Calculated properties

We ran r2SCAN with HSE06 band edges on Al substituting for La (Al_La) in cubic La2O3 (Ia-3, no. 206) (24d Wyckoff site with 6 oxygen neighbors, average site–O distance 2.45 Å) (remark: the carriers may be the host's own; r2SCAN misplaces the host's 4f levels; a charge may not be stable; the host's gap may be too narrow; the carriers probably lie mostly on the host's atoms) and found that its transition level above valence band (+2/0) is 1.09 eV and its transition level below conduction band (+2/0) is 3.84 eV.

We ran DD-RSH-CAM on Ir substituting for Al (Ir_Al) in Ga7AlAs8 (F-43m, no. 216) (chemically ordered alloy) and found that its distance from the Ir atom to its nearest neighbour, As (charge -1) is 2.35 Å, its displacement of the Ir atom from the lattice site (charge -1) is 0.15 Å, its distance from the Ir atom to its nearest neighbour, As (charge -2) is 2.38 Å and its displacement of the Ir atom from the lattice site (charge -2) is 0.15 Å.